Computed values

Task: estimate the r2SCAN+rVV10 result for the reaction [C2H3O2]* + TiCl4 → Cl* + [C2H3O2]TiCl3* at a full inhibitor layer of acetic acid (bound by AcOH → C2H3O2* + ½ H2; 7.6 per nm²) on Ru (0001), bare (1.57 nm² surface unit cell).
Answer: transition-state Bader charge of the reacting Ru atom 0.09 e, transition-state Bader charge of the reacting O atom -1.19 e, transition-state Bader charge of the reacting Ti atom 2.05 e and transition-state Bader charge of the reacting Cl atom -0.60 e